Simulation summary

MgZn5O6 [R3, #146]; PBE; theoretical band gap: 1.28 eV